Simulation summary

1. tetragonal Sc<sub>4</sub>AsS<sub>4</sub> (#87): v2-sregTM DOS near E<sub>F</sub> (about ±0.4 eV) 0.305 states/eV per atom
2. orthorhombic AgAuSn<sub>2</sub>Sb<sub>2</sub> (#29): optPBE-vdW DOS near E<sub>F</sub> (about ±0.4 eV) 0.376 states/eV per atom
3. triclinic HfZr<sub>2</sub>NbTe<sub>8</sub> (#2), neutral Te vacancy defect (site 2 of 4), 24-atom supercell: HSE06+D3(BJ) DOS near E<sub>F</sub> (about ±0.4 eV) 0.226 states/eV per atom
4. Ca2IrInN (P4/mmm): r2SCAN+SOC DOS near E<sub>F</sub> (about ±0.4 eV) 0.426 states/eV per atom
5. Cu4Sn3Bi (Pmm2): GGA-PBEsol DOS near E<sub>F</sub> (about ±0.4 eV) 0.366 states/eV per atom, Hill shear modulus 32.20 GPa, E<sub>VRH</sub> 86.17 GPa, Poisson's ratio (Hill) 0.338
6. cubic RuPdSb (#216): HSE DOS near E<sub>F</sub> (about ±0.4 eV) 0.456 states/eV per atom, Hill shear modulus 53.02 GPa, E<sub>VRH</sub> 143.9 GPa, elastic constant C<sub>11</sub> 241.6 GPa, elastic constant C<sub>12</sub> 131.3 GPa, elastic constant C<sub>44</sub> 51.64 GPa
7. triclinic Hf<sub>8</sub>CN<sub>5</sub> (#1): BEEF-vdW DOS near E<sub>F</sub> (about ±0.4 eV) 0.474 states/eV per atom
8. cubic Cu<sub>4</sub>ZnSn (#216), Cd at the Sn position, sublattice concentration 1/4: MS-PBEl DOS near E<sub>F</sub> (about ±0.4 eV) 0.349 states/eV per atom
9. orthorhombic ordered Hf<sub>0.5</sub>Ti<sub>0.5</sub>Te<sub>2</sub> (#74), In at the Hf position, sublattice concentration 1/4: vdW-DF3-opt2 DOS near E<sub>F</sub> (about ±0.4 eV) 0.458 states/eV per atom
10. triclinic La<sub>6</sub>As<sub>2</sub>P<sub>3</sub>Se (#2), neutral interstitial H, 36-atom supercell: GGA-PBEsol DOS near E<sub>F</sub> (about ±0.4 eV) 0.198 states/eV per atom
11. tetragonal BaPd<sub>2</sub>PSb (#139), neutral Ba vacancy defect, 30-atom supercell: r2SCAN+SOC DOS near E<sub>F</sub> (about ±0.4 eV) 0.442 states/eV per atom
12. Y3Ru2Al9 (Immm), neutral Al vacancy (8-fold site), 28-atom cell: MS1 (remark: doubtful: the average over energy may be far from the value at the Fermi level itself, and can even change the other way) DOS near E<sub>F</sub> (about ±0.4 eV) 0.494 states/eV per atom